compound & space group & system & method & result \\
\hline
Sr2CaPt7Si2 & C2/m & potassium at the strontium position, 1-in-6 replacement & r2SCAN & D(E) averaged from about 0.4 eV below to about 0.4 eV above E_F 0.320 states/eV per atom \\
PtGeSb(010) slab & P2_1/c & d_slab = 12.9 Å & PBEsol & vacuum work function 4.70 eV \\